Computed values

Formula  System  Theory  Remark  ²H QCC (C_Q) [MHz]  Quadrupolar asymmetry parameter ηQ
low-density a-InGaZnO₄ model with ρ = 5.53 g·cm⁻³  H atom (neighbours In at 1.88 Å (which has 4 O), In at 1.92 Å (5 O), In at 2.45 Å (4 O); nearest O at 2.34 and 2.46 Å) at an O vacancy holding two H (charge 0; as two H on metals; the missing O was bonded to 4 In; nearest metals In at 2.1 Å, In at 2.3 Å, In at 2.3 Å, In at 2.5 Å and Zn at 3.5 Å)  HSE06 on r²SCAN geometries  such values missed their lab check, which had only other elements; a learned potential made the glass; the structure isn't a minimum in HSE06  0.041  0.43